## Si-Ge bond breaking by HF(aq) in SiGe modeled as a Si(GeH3)(SiH3)(OH)-GeH3 cluster, 3 additional explicit water molecules, 1 M etchant, associative mechanism
ωB97M-V/C-PCM//B3LYP-D4 results
remark: this method missed its lab check; in ωB97M-V/SMD it lies below a neighboring minimum, so is no barrier from that side
Gibbs energy of the first transition state relative to the separated reactants (Si-F forms and 2 H transfers, 25 °C): 67.0 kJ/mol

## amorphous-phase Ta3N5, reaction Ta-N + NH3 → Ta-NH2 + H-N of one molecule with one Ta-N bond, local geometry of one site picked for low-energy transition and final states: 2.2 Å bond from the attacked Ta (6 N ligands) to the leaving N (bound to 3 Ta, angles to the bond 94° and 172°)
r2SCAN+rVV10 results
remark: barely checked against measurements; a learned potential made the glass; other bonds change too; probably about 0.2 eV too low, to judge by coupled cluster on molecules; the search is unsure in glasses with a metal; the attacked bond doesn't fully break
transition-state energy (relative to the free gas and the empty glass): 0.57 eV

## Ge(100) 2×1 with both atoms of every dimer bearing one H, etch step H(g) → H (on its neighbour Ge), with the surface's Ge-Ge parted (the first reaction of H• near the Ge-Ge back bond of (*Ge)2(*GeH)GeH), 1.28 nm^2 surface supercell
r2SCAN+rVV10 results
remark: this method missed its lab check on barriers; another bond may react more easily; no saddle was found; semilocal DFT tends to lower or remove radicals' barriers
activation barrier (from the start of the path): 0.00 eV

## SiBrCl* → SiBr* + Cl* on Si-terminated ZrSi2(021) (c < a < b)
r2SCAN+rVV10//rev-vdW-DF2 results
remark: not checked against measurements
reaction energy (each species adsorbed separately): -0.91 eV

## ring fragment cyclo[CH(SiH3)CHCHCHCH] adsorbed on the Si-terminated Mo5Si3(110) facet
rev-vdW-DF2 results
remark: this method missed its lab check on binding energies; some starts fell apart, so it may be short-lived
harmonic free energy of adsorption at 10 Pa (200 °C): -0.30 eV
harmonic free energy of adsorption at 10 Pa (300 °C): 0.02 eV
harmonic free energy of adsorption at 10 Pa (400 °C): 0.33 eV

## HfSiO4 [I41/amd], La on Hf's site next to P on Si's site, charge +1, spin 1/2, about C2v symmetry, nucleus: O with 1 Si at 1.62 Å, 1 Hf at 2.15 Å and 1 La at 2.43 Å, with the most spin, mean of 2 alike
DFT-HSE06 results
principal ¹⁷O hyperfine value (smallest in size): 15.1 MHz
principal ¹⁷O hyperfine value (middle in size): 15.7 MHz
principal ¹⁷O hyperfine value (largest in size): -69.5 MHz
core-polarization part of the isotropic ¹⁷O hyperfine coupling: 24.1 MHz

## Ge4Se3S [P-1], Si on S's site, an ordered alloy
r2SCAN+rVV10 results
Bader charge of the Si atom (defect charge +2): 0.65 e
Bader charge of the Si atom (defect charge 0): 0.20 e
Bader charge of the Si atom (defect charge -2): -0.12 e

## a-SiO2 surface, OH coverage 4.1 nm⁻², reaction O-H* + O-Fe(iPr-amd)* → (O)2Fe* + HiPr-amd (later ligand exchange; following O-H* + Fe(iPr-amd)2 → O-Fe(iPr-amd)* + HiPr-amd; the grafted Fe is bonded to one O of the surface; iPr-amd = N,N'-diisopropylacetamidinato), periodic surface cell, 1.45 nm²
ωB97M-V//r2SCAN+rVV10 results
remark: r2SCAN+rVV10 missed its lab check on barriers; a lower path may exist; may be largely strain; one patch of a glass that a learned potential made
activation barrier: 0.19 eV
reverse barrier (from the adsorbed products): 1.19 eV
overall barrier (largest rise from any state to a later one, desorption included): 2.40 eV

## reaction Ir(CH2CHCH2)3(g) → Ir(s) + 2 CH2CCH2(g) + 3/2 C2H2(g) + 2 H2(g)
optB88-vdW//rev-vdW-DF2 results
remark: this method missed its lab check, putting depositions too far uphill
electronic reaction energy: 5.25 eV
reaction free energy with each gas at 1 bar (200 °C): 1.24 eV
reaction free energy with each gas at 1 bar (300 °C): 0.54 eV
reaction free energy with each gas at 1 bar (400 °C): -0.15 eV

## gas-phase conversion of Sn(CH3)2F2 to Sn(CH3)F3 via protonolysis by HF with release of CH4
CCSD(T)//ωB97X-D3(BJ) results
remark: the same calculation in ωB97M-V missed its lab check on activation energies; its basis overbinds saddles with such heavy atoms, so the barrier is probably too low
activation enthalpy at 298 K (from separated reactants, singlet path): 102.3 kJ/mol

## amorphous In-Zn oxide (In:Zn = 1:2), O atom (bonded to 2 In and 2 Zn at 1.94 to 2.17 Å), defect-free, quenched sample 3
LAK on r2SCAN geometries results
remark: such values missed their lab check; a learned potential made the glass
quadrupole coupling C_Q of ¹⁷O: -1.69 MHz

## amorphous In-Ga-O with In:Ga = 3:1, O atom (neighbours In at 2.12 Å (which has 5 O), In at 2.21 Å (5 O), In at 2.21 Å (6 O), In at 2.23 Å (6 O); 2.67 Å from the defect) at an O vacancy (charge 0; the missing O was bonded to 4 In; nearest metals In at 1.8 Å, In at 2.0 Å, In at 2.4 Å, In at 2.6 Å and In at 3.3 Å), convolved with a 1 eV broadening function, energies calibrated on the observed peak of ZnO
r2SCAN with a full core hole results
remark: such values missed their lab check; a learned potential made the glass; it may ionize in a larger cell
onset of the O K-edge absorption (where the cross-section reaches 0.25 Mb): 531.51 eV
centroid of the O K-edge absorption (over 528 to 548 eV): 538.34 eV
peak energy of the O K-edge absorption (1st of 2 peaks): 533.5 eV
peak energy of the O K-edge absorption (2nd of 2 peaks): 538.3 eV

## amorphous SiO2 with an amorphous Al2O3 overlayer, O atom (bonded to 3 Al at 1.71 to 1.87 Å; 1.8 Å from the defect's centre; 1.5 Å into the amorphous Al2O3 from the interface) at an O vacancy with added 2 H (charge 0; 2.2 Å into the amorphous Al2O3 from the interface) in a stack
r2SCAN ΔSCF on HSE06 geometries results
remark: atoms' shifts narrowly missed their lab check; one small model of the interface
core-level O 1s binding-energy shift (relative to the same atom without the defect): 0.22 eV

## cubic Y2O3 [Ia-3], Al on Y's site next to N on O's site, charge +2, spin 1/2, on the Y site with 6 O at a mean 2.28 Å, about C1 symmetry, nucleus: O with 3 Y at 2.18 to 2.20 Å, 2.99 Å from the atom with the most spin
DD-PBE0 on HSE06 geometries results
isotropic ¹⁷O hyperfine coupling a: -6.53 MHz
axial ¹⁷O hyperfine coupling b (A∥ = a + 2b): -3.43 MHz
quadrupole coupling eQVzz/h of ¹⁷O: 0.95 MHz
net spin on the atom (in its Voronoi cell): 0.020 electrons

## LaF3(0001), reaction La(acnac)3* → La vacancy + La(acnac)3(g) (acnac = 4-iminopent-2-en-2-olate) at a top La atom (originally bonded to 9 F), 1.33 nm² cell
ωB97M-V//r2SCAN+rVV10 results
remark: not checked against measurements; a state may be metastable; crowded by its periodic images
desorption energy of the etch product: 5.02 eV

## AlHI2 adsorbed on Al/Cu-terminated η2-CuAl(001) (axes b < c < a)
rev-vdW-DF2 results
remark: this method missed its lab check on binding energies
harmonic free energy of adsorption at 10 Pa (200 °C): -0.92 eV
harmonic free energy of adsorption at 10 Pa (300 °C): -0.65 eV
harmonic free energy of adsorption at 10 Pa (400 °C): -0.38 eV

## O vacancy with added N near the interface of amorphous Al2O3 on β-Ga2O3(-201), in the amorphous Al2O3, 1.1 Å away from interface 1
DFT-HSE06 results
remark: one site in one model
net spin moment (charge state 0): 1 μB
length of the N atom's shortest bond, to Al (charge state 0): 1.874 Å
intrinsic atomic orbital (IAO) charge of the N atom (charge state 0): -0.73 e
largest Hirshfeld spin of one atom, on N (charge state 0): 0.76 μB

## amorphous indium gallium zinc oxide with an atomic ratio of In:Ga:Zn = 1:4:1, O atom (of a hydroxyl; neighbours In at 2.08 Å (which has 5 O), Ga at 2.13 Å (5 O), In at 2.36 Å (6 O); H at 0.965 Å; 0.97 Å from the defect) at interstitial H (charge -1; as a hydroxyl; nearest metals Ga at 2.5 Å, Ga at 2.7 Å, In at 2.7 Å, In at 2.7 Å and Zn at 2.8 Å)
HSE06 ΔSCF on r2SCAN geometries results
remark: a learned potential made the glass; metals trap two of the electrons, and in HSE06 such forms are almost never as stable as charge +1; includes a lasting rearrangement of the glass; without the cell's charged background, about 0.2 eV higher per unit of positive charge
core-level O 1s binding-energy shift (relative to its element's mean in the defect-free film): 1.28 eV

## α-Al2O3, pair made of zirconium substituting for aluminum and chlorine substituting for oxygen, charge +1, spin 1/2, about C1 symmetry, nucleus: O with 3 Al at 1.83 to 1.95 Å and 1 Zr at 2.09 Å, 2.09 Å from the atom with the most spin
r2SCAN on HSE06 geometries results
remark: in a test radical the isotropic part was over 25% off the all-electron value
isotropic ¹⁷O hyperfine coupling a: -9.50 MHz
axial ¹⁷O hyperfine coupling b (A∥ = a + 2b): -5.69 MHz

## hydroxylated (001) surface of anatase TiO2, bearing 4.7 terminal OH groups per square nanometre, reaction O-H* + O-Ti(OEt)3* → (O)2Ti(OEt)2* + EtOH (later ligand exchange; following O-H* + Ti(OEt)4 → O-Ti(OEt)3* + EtOH; the grafted Ti is bonded to one O and one OH of the surface), periodic surface cell, 1.28 nm²
r2SCAN+rVV10 results
remark: not checked against measurements
reaction energy (to the separated products): 1.09 eV
reaction energy (to the separated products, at the best site found): 1.04 eV
reaction energy (to the adsorbed products, before desorption): 0.42 eV
desorption energy of the gaseous product: 0.67 eV

## MoOCl4(ads) → MoCl4(ads) + O(ads) on Mo(321) at a NH precoverage of 10.8 nm⁻², cell cross-section 1.11 nm^2
rev-vdW-DF2 results
remark: this method missed its lab check on clean surfaces' barriers; the layer rearranges into a higher form than its reference, and a lower one may exist; only an estimate, as no saddle converged
energy of the transition state relative to the gas-phase reactant: -3.23 eV

## cubic ordered Ga0.25Al0.75P [P-43m, #215], silicon at an interstitial site, chemically ordered alloy
r2SCAN with HSE06 band edges results
remark: a lower state may be missing; a charge may not be stable; a further charge may be stable
lowest stable charge: -1 e

## Ru [P63/mmc], cleavage through a sheet of Nb on Ru sites in the (0001) plane, 3.95 Nb per nm² or 1 per 4 primitive cells of the plane, neutral cell, cut between atomic planes 2.13 Å apart
RPBE on rescaled r2SCAN geometries results
remark: not checked against measurements
change in the rigid work of separation per Nb atom (from the pure crystal's): -0.08 eV
peak traction (in rigid separation, estimated at r2SCAN's peak opening): 33.7 GPa
relative change in the peak traction (from the pure crystal's, estimated at r2SCAN's peak opening): -3.4 %

## β-Si3N4(0001) with surface densities of 6.0 nm⁻² for NH2 and 6.0 nm⁻² for NH, band of the symmetric N-H stretch of hydrogen-bonded NH2 bonded to Hf and Si (one mode per cell) at the reacting site after the step N-H* + HfCl4 → N-HfCl3* + HCl, supercell cross-section 1.5 nm²
DFT-PBEsol results
remark: such values missed their lab check in r2SCAN+rVV10; the product may have lower forms
harmonic wavenumber: 3244 cm-1

## cubic Ni [Fm-3m, #225], kink in the B step (close-packed, with a triangular microfacet) on the (111) surface, calculated on vicinal (9 11 5) with 7.1 Å wide terraces and a kink–kink distance of 6.1 Å, no reconstruction
r2SCAN+rVV10 on rescaled PBEsol geometries results
remark: this method missed its lab check
kink formation energy: 260 meV
mean distance between thermal kinks (estimated at 25 °C for independent kinks): 3000 nm
mean distance between thermal kinks (estimated at 200 °C for independent kinks): 71 nm
mean distance between thermal kinks (estimated at 400 °C for independent kinks): 11 nm

## bare GaN(10-10), ordered monolayer of the sulfonic acid C12H26O3S (R-SO3H → RSO3* + H*, R = dodecyl, H* on a surface anion), 2.43 molecules per nm², 2 per cell
optB88-vdW on rev-vdW-DF2 geometries results
remark: this kind of calculation missed its lab check; such changes were mostly too negative
change in work function on coating (the step in the vacuum level, with no band bending): -0.47 eV

## amorphous-phase GeSe2, reaction Se-Se + H2 → Se-H + H-Se of one molecule with one Se-Se bond, at one 2.31 Å bond picked for a low transition state and for a low product, with the attacked Se bonded to 1 Se and 1 Ge, and the leaving Se to 1 Se and 1 Ge at an angle of 100° to the bond
transition-state theory on r2SCAN+rVV10 results
remark: not checked against measurements; a learned potential made the glass; other bonds change too; the highest of 2 saddles; a higher saddle may lie on the way; no tunnelling or back reaction
log10 of the prefactor in s⁻¹ (including the zero-point term, 25 °C): 10.4
log10 of the rate constant in s⁻¹ (once the molecule is beside the bond, 400 °C): 2.6
log10 of the rate per bond in s⁻¹ (in equilibrium with the gas at 1 bar, 400 °C): -0.2
log10 of the prefactor in s⁻¹ (including the zero-point term, 400 °C): 9.9
log10 of the rate constant in s⁻¹ (once the molecule is beside the bond, 900 °C): 5.5
log10 of the rate per bond in s⁻¹ (in equilibrium with the gas at 1 bar, 900 °C): 2.7

## bare monoclinic HfO2(001), ordered monolayer of the sulfonic acid C10H5F17O3S (R-SO3H → RSO3* + H*, R = 1H,1H,2H,2H-perfluorodecyl, H* on a surface anion), 2.53 molecules per nm², 2 per cell
optB88-vdW on rev-vdW-DF2 geometries results
remark: not checked against measurements; the surface may rebuild to a lower form; includes a rearrangement of the surface
reaction energy per molecule (from the uncoated surface and the gas, negative if favourable): -4.23 eV

## solid C3H9B3Cl9N3Si3 (SMILES Cl[Si](Cl)(Cl)CB1NB(C[Si](Cl)(Cl)Cl)NB(C[Si](Cl)(Cl)Cl)N1), molecular crystal in the R3c structure, primitive cell of 2 formula units
rev-vdW-DF2 results
density: 1.750 g/cm³
lattice constant a: 16.869 Å
lattice constant c: 12.078 Å
lowest optical phonon wavenumber at Γ: 32 cm-1

## an O vacancy near the interface of SiO2 on Si(110), 5.1 Å into the amorphous SiO2 from interface 1, at a site bonded to 2 Si
DFT-HSE06 results
remark: one site in one model
net spin moment (charge state 0): 0.00 μB
shortest distance across the vacancy, Si-Si (charge state 0): 2.39 Å

## wurtzite AlN [P63mc], C on N's site next to Li on Al's site, charge 0, spin 1/2, about Cs symmetry, nucleus: N with 4 Al at 1.88 to 1.92 Å, 3.3 Å from the atom with the most spin, mean of 2 alike
DFT-HSE06 results
remark: this charge is never the stable one; the sign means little, as η is near 1
quadrupole coupling eQVzz/h of ¹⁴N: -0.51 MHz
field-gradient asymmetry η: 0.99

## interstitial H in amorphous In-Sn-Zn oxide (In:Sn:Zn = 1:1:1), 150-atom sample no. 5
r2SCAN + transition-state theory results
remark: a learned potential made the glass; the activation energy is too high, to judge by measurements on In-Ga-Zn oxides
activation energy of the defect's diffusivity (charge +1, 100 to 400 °C): 1.29 eV
log10 of the diffusivity's Arrhenius prefactor in cm²/s (charge +1, 100 to 400 °C): -1.3